Computed values

A nanosheet of CdCl₂ was studied in revPBE+D3(BJ), where its electron affinity equals 3.9 eV.
A nanosheet of GaTe was studied in PBE+D3(BJ), where its electron affinity equals 3.8 eV.
A nanosheet of Bi₂Te₃ was studied in r²SCAN+D3(BJ), where its electron affinity equals 4.3 eV.
Within HSEsol, a nanosheet of W₂S₃Se (remark: doubtful) is found to have an electron affinity of 3.4 eV.
Within DFT (PBEsol), a sheet of P is found to have an electron affinity of 4.2 eV.
A nanosheet of GeSSe (in the unit cell of SnSSe) was studied in DFT (PBEsol) (remark: doubtful), where its electron affinity equals 5.9 eV.
Within DFT (PBE), a nanosheet of ScGe₂SbS₅ (remark: doubtful) is found to have an electron affinity of 5.5 eV.
Within DFT (PBE), a sheet of Mo4S6TeSe (-1.5% biaxial strain in its plane) (remark: doubtful) is found to have an electron affinity of 4.3 eV.
Within DFT-LDA, a nanosheet of ZrHfS₄ (uniaxial ε = +2.4% along the shortest lattice translation) is found to have an electron affinity of 5.5 eV.
A nanosheet of SnBa₃O₄ was studied in DFT (PBEsol) (remark: doubtful), where its electron affinity equals 2.9 eV.
Within hybrid DFT (HSE06), a nanosheet of BiI₃ is found to have an electron affinity of 3.9 eV.
Within HSEsol, a nanosheet of Cd₂PCl (+0.8% in-plane uniaxial strain perpendicular to the shortest lattice vector) (remark: doubtful) is found to have an electron affinity of 4.4 eV.